DFT results

r²SCAN+rVV10 gives SrAg2BiSb [P4/nmm] a ⟨V<sub>Bader</sub>⟩(Sr) of 21.4 Å³, a ⟨V<sub>Bader</sub>⟩(Ag) of 23.7 Å³, a ⟨V<sub>Bader</sub>⟩(Bi) of 32.4 Å³ and a ⟨V<sub>Bader</sub>⟩(Sb) of 32.5 Å³.
r2SCAN gives YNiRhSi<sub>2</sub> [#119] a principal component of the electric field gradient at the yttrium site of -0.84 ×10²¹ V/m², an yttrium electric field gradient (EFG) asymmetry parameter of 0.01, a principal component of the electric field gradient at the nickel site of -1.11 ×10²¹ V/m², a nickel electric field gradient (EFG) asymmetry parameter of 0.01, a Ni quadrupolar coupling constant C<sub>Q</sub> (absolute value) of 4.36 MHz and a highest Ni NQR frequency of 2.18 MHz.
HSE06 gives Cs<sub>3</sub>Bi<sub>2</sub>PuS<sub>6</sub> [#12] a calculated electronic band gap of 2.4 eV.
r2SCAN gives CaCuAl<sub>3</sub> [#62] an average net Bader charge per Ca atom of 1.29 e, an average net Bader charge per Cu atom of -2.69 e and an average net Bader charge per Al atom of 0.46 e.
r²SCAN+U predicts that V<sub>3</sub>O<sub>5</sub>F [#4] has an elastic stiffness constant C<sub>46</sub> of -10.2 GPa.
r2SCAN gives ZrTi<sub>6</sub>Bi<sub>6</sub> [#191] a plasma frequency of 2.80 eV, a root-mean-square Fermi velocity of 3.85 ×10⁵ m/s, an interconnect figure of merit ρλ of 26.0 ×10⁻¹⁶ Ω m², an ω<sub>p</sub>,min of 2.77 eV, a ħω_p (max) of 2.88 eV and a ρλ along the most favorable axis of 25.5 ×10⁻¹⁶ Ω m².
r2SCAN gives Rh3Zn3Sb [R-3m] an average net Bader charge per Rh atom of -0.61 e, an average net Bader charge per Zn atom of 0.47 e and an average net Bader charge per Sb atom of 0.41 e.
r²SCAN + SOC predicts that NaInP<sub>2</sub>S<sub>6</sub> [#43] has a spin splitting of the valence band of 19 meV, a k-linear spin-splitting coefficient of the valence band of 0.17 eV Å and a magnitude of the conduction-band spin splitting of 0.00 meV.
r2SCAN gives YZrAu<sub>4</sub> [#123] an elastic stiffness constant C<sub>11</sub> of 163 GPa, an elastic stiffness constant C<sub>12</sub> of 123 GPa, an elastic stiffness constant C<sub>13</sub> of 98.6 GPa, an elastic stiffness constant C<sub>33</sub> of 244 GPa, an elastic stiffness constant C<sub>44</sub> of 50.0 GPa and an elastic stiffness constant C<sub>66</sub> of 85.3 GPa.
r2SCAN predicts that Cs<sub>4</sub>Cd<sub>2</sub>PbSn [#38] has a principal component of the electric field gradient at the cadmium site of -23.7 ×10²¹ V/m², a cadmium electric field gradient (EFG) asymmetry parameter of 0.33, a principal component of the electric field gradient at the lead site of 13.8 ×10²¹ V/m², a lead electric field gradient (EFG) asymmetry parameter of 0.95, a principal component of the electric field gradient at the tin site of -4.96 ×10²¹ V/m² and a tin electric field gradient (EFG) asymmetry parameter of 0.82.
r2SCAN gives Ca<sub>4</sub>Au<sub>5</sub>Si<sub>3</sub> [#8] a formation enthalpy of -0.8 eV atom⁻¹.
HSE06 gives EuIn<sub>2</sub>Se<sub>2</sub>S<sub>2</sub> [#66] a calculated smallest direct band-gap energy E<sub>g</sub>,dir of 1.75 eV.
r²SCAN+rVV10 gives ScSeBr [#59] a Sc 3d orbital occupancy per atom of 1.6, a Se 4p orbital occupancy per atom of 4.7, a VBM-referenced center of mass of the occupied Se 4p partial DOS of -2.07 eV, a Br 4p orbital occupancy per atom of 5.4 and a VBM-referenced center of mass of the occupied Br 4p partial DOS of -2.58 eV.
r2SCAN predicts that Nb<sub>9</sub>Co<sub>4</sub>Ge [#140] has an average net Bader charge per Nb atom of 0.52 e, an average net Bader charge per Co atom of -0.90 e and an average net Bader charge per Ge atom of -1.10 e.
r2SCAN gives huntite-type YbAl<sub>3</sub>(BO<sub>3</sub>)<sub>4</sub> a bulk modulus K of 205 GPa.
r2SCAN gives Ba<sub>5</sub>Zn<sub>2</sub>In [#140] an elastic stiffness constant C<sub>11</sub> of 25.6 GPa, an elastic stiffness constant C<sub>12</sub> of 15.4 GPa, an elastic stiffness constant C<sub>13</sub> of 12.9 GPa, an elastic stiffness constant C<sub>33</sub> of 27.3 GPa, an elastic stiffness constant C<sub>44</sub> of 11.4 GPa and an elastic stiffness constant C<sub>66</sub> of 6.6 GPa.
HSE06 predicts that Cs<sub>3</sub>Ag<sub>2</sub>PbCl<sub>9</sub> [#164] has a largest unsigned sphere-projected magnetic moment among silver sites of 0.22 Bohr magnetons and a largest unsigned sphere-projected magnetic moment among chlorine sites of 0.13 Bohr magnetons.
r²SCAN+rVV10 predicts that BaGaSb [#156] has a VBM-referenced center of mass of the occupied Sb 5s partial DOS of -9.43 eV, a Sb 5p orbital occupancy per atom of 3.9 and a VBM-referenced center of mass of the occupied Sb 5p partial DOS of -2.67 eV.
r2SCAN gives Mg<sub>3</sub>Ir<sub>3</sub>Ga<sub>2</sub> [#71] a formation enthalpy of -0.4 eV atom⁻¹.
HSE06 predicts that RbNaAuAs [P21/m] has a calculated electronic band gap of 1.0 eV.
r²SCAN + SOC gives LiGaHfCl<sub>6</sub> [#163] a spin splitting of the valence band of 0.00 meV, a k-linear spin-splitting coefficient of the valence band of 0.00 eV Å, a magnitude of the conduction-band spin splitting of 0.00 meV and a spin-splitting coefficient α for conduction electrons of 0.00 eV Å.
r2SCAN predicts that La<sub>6</sub>C<sub>2</sub>NCl<sub>3</sub> [#12] has a N 2p orbital occupancy per atom of 3.9, a band center ε_2p − E<sub>F</sub> of occupied N states of -3.11 eV, a Cl 3p orbital occupancy per atom of 5.3 and a band center ε_3p − E<sub>F</sub> of occupied Cl states of -6.53 eV.
r2SCAN gives Ca3IrN3 [Cmcm] an interband contribution to ε<sub>2</sub> at 0.5 eV of 4.0, an interband contribution to ε<sub>2</sub> at 0.75 eV of 5.9, an interband contribution to ε<sub>2</sub> at 1 eV of 4.2, an interband contribution to ε<sub>2</sub> at 1.25 eV of 4.8, an interband contribution to ε<sub>2</sub> at 1.5 eV of 7.1 and an interband contribution to ε<sub>2</sub> at 2 eV of 3.1.
r2SCAN gives RbPaPuO<sub>6</sub> [#74] a shortest Pu–O bond length of 2.04 angstrom, a shortest Pa–O bond length of 2.13 angstrom and a shortest Rb–O bond length of 3.16 angstrom.